{"formula": "LiAl4O5(OH)3", "sg": "#160", "xc": "DFT-r2SCAN", "incompressibility [GPa]": 137}
{"formula": "CsVN2", "sg": "Fd-3m", "xc": "r²SCAN, Reuss's bound at 300 K", "bulk modulus (Reuss bound) at 300 K calculated with r²SCAN [GPa]": 113.1}
{"formula": "A15 V3Si", "xc": "DFT-r2SCAN", "remark": "the magnetic order is undecided", "magnetic moment [Bohr magnetons per atom]": 0.18}
{"formula": "AuZn2InSb8", "sg": "#4", "xc": "DFT-HSE06", "computed bandgap [eV]": 0.54}
{"formula": "Sr3WO6", "sg": "P21/c", "case": "(10-1) surface", "xc": "DFT-r2SCAN", "remark": "perhaps lowered by a distortion", "surface energy γ [J/m2]": 1.10}
{"formula": "La3Sc2Ga3O12", "sg": "Ia-3d", "xc": "DFT-r2SCAN", "magnetic moment [Bohr magnetons per atom]": 0.00}
{"formula": "full-Heusler Fe2TiGe", "case": "temperature: 300", "xc": "DFT-HSE06", "lattice thermal cond. κ_latt ∥ c (T = 300 K, HSE06, Boltzmann eq.) [W/(m K)]": 49.31}
{"formula": "ZnSnO2", "sg": "#12", "xc": "AMSET without the carriers' screening of phonons (r²SCAN's bands fitted to HSE06's, with spin-orbit coupling)", "μp at 900 K from AMSET [cm²/Vs]": 0.0, "maximum p-type power factor at 900 K from AMSET [μW/(cm K²)]": 3.3, "S (AMSET, p = 10¹⁹ cm⁻³, T = 900 K) [uV/K]": 616, "maximum p-type thermoelectric figure of merit at 900 K (assumed κL)": 0.27, "second-best-axis μp at 900 K computed with AMSET [cm²/Vs]": 0.0, "hole POP scattering rate at 900 K (undoped crystal) [per ps]": 764.6}
{"formula": "CaAu5", "sg": "#216", "xc": "DFT-r2SCAN", "magnetic moment [Bohr magnetons per atom]": 0.00}
{"formula": "La2MgC4", "sg": "#127", "xc": "DFT-r2SCAN", "modulus of elasticity in shear [GPa]": 57, "E [GPa]": 144}
{"formula": "W3BS8", "sg": "#26", "xc": "r²SCAN+rVV10", "incompressibility [GPa]": 35}
{"formula": "Ru3Ge4Sb3", "sg": "Im-3m", "xc": "DFT-r2SCAN", "cell volume per atom [Å3/atom]": 18.2}
{"formula": "Li4Sr3Ge2N6", "sg": "#12", "xc": "DFT-HSE06", "computed bandgap [eV]": 3.33}
{"formula": "BaMgSnWO6", "sg": "#160", "xc": "DFT-r2SCAN", "ρ [g/cm3]": 6.99, "cohesive energy [eV/atom]": 5.69}
{"formula": "Mg4Cd3ZnTe8(100) slab", "sg": "#81", "xc": "r²SCAN+rVV10", "surface energy γ [J/m2]": 0.53}
{"formula": "La2NiP2(10-14) slab", "sg": "#194", "case": "ISPIN = 1", "xc": "DFT-r2SCAN", "surface energy γ [J/m2]": 1.04}
{"formula": "ErMgHg2", "sg": "#225", "xc": "DFT-r2SCAN", "300 K resistivity of 8-nm-wide square nanowires calculated with the r²SCAN functional [μΩ cm]": 20.5}
{"formula": "Li2BaGeSe4", "sg": "#121", "case": "temperature: 300, bands: hse06, carriers: holes, doping: 19", "xc": "AMSET (r²SCAN's bands fitted to HSE06's, with spin-orbit coupling)", "S (AMSET, p = 10¹⁹ cm⁻³, T = 300 K) [uV/K]": 257, "maximum p-type power factor at 300 K from AMSET [μW/(cm K²)]": 5.4, "peak thermoelectric power factor (PF) for holes along the most favorable axis calculated with AMSET at 300 K [μW/(cm K²)]": 6.3, "AMSET peak σS² along the most favorable axis divided by σS² along the least favorable axis at equal p-type doping and 300 K": 1.8, "maximum p-type thermoelectric figure of merit at 300 K (assumed κL)": 0.14}
{"formula": "Sr5CaPb2O8", "sg": "#121", "xc": "DFT-r2SCAN", "computed bandgap [eV]": 1.97}
{"formula": "Na2AuSb", "sg": "#63", "case": "temperature: 600, bands: hse06, carriers: electrons, doping: 19", "xc": "r²SCAN's bands fitted to HSE06's (with spin-orbit coupling)", "E_CBM − E_VBM of the bands used (HSE06+SOC) [eV]": 0.53}
{"formula": "MgSnO2F2", "sg": "#51", "xc": "DFT-HSE06", "computed minimum direct energy gap [eV]": 3.97}
{"formula": "LiMgCuGa", "sg": "#216", "case": "spin-orbit: if heavy", "xc": "DFT-r2SCAN", "lowest principal value of ρe-ph at 300 K from r2SCAN with any correction for spin-orbit interaction [μΩ cm]": 5.82, "r2SCAN electrical resistivity anisotropy ratio (max/min, including any SOC correction)": 1.00, "r2SCAN Ziman electron-phonon resistivity at 77 K, SOC-corrected where applicable [μΩ cm]": 0.86, "d ln ρe-ph/dT at T = 300 K (r2SCAN, SOC-corrected where applicable) [% per K]": 0.375, "r2SCAN Drude scattering time τ of electrons at 300 K, including any SOC correction [fs]": 15.6, "ωp (r2SCAN + SOC correction, if any) [eV]": 7.34}
{"formula": "NaBa4Be2Ti2B6O18Cl3", "sg": "P42nm", "xc": "DFT-PBEsol", "computed bandgap [eV]": 3.14}
{"formula": "TaIrSi", "sg": "#62", "xc": "Meep, on r²SCAN", "photomask dense-line image contrast [%]": 96.6, "mask-induced best-focus difference between two pitches [nm]": 5.1}